Calculated properties

formula, space group, case, functional, theoretical bandgap energy [eV]
Cs₄CdAs₂, No. 166, -, DFT-HSE06, 1.15
AgCu(SeO₃)₂, No. 14, -, DFT-r2SCAN, 0.44
Rb2NaLiTe2, Pccm, -, DFT-HSE06, 2.98
Sr2TiSiO6, Fm-3m, -, DFT-HSE06, 4.02
V2SiB2, Cmmm, -, DFT-r2SCAN, 0.00
NiV₂Se₄, No. 12, -, DFT-r2SCAN, 0.00
Rb2AgTaSe4, Fddd, -, DFT-HSE06, 2.95
CsTaCl₆, No. 216, start: r²SCAN, GW (G₀W₀@r²SCAN), 5.62
Y₂SnICl, No. 10, -, DFT-HSE06, 0.19
Cs₄PtCO₃, No. 8, -, r²SCAN+rVV10, 2.30
PbHfF₆, No. 166, -, DFT-HSE06, 6.94
Ba₂AuAsF₂, No. 194, -, DFT-HSE06, 0.08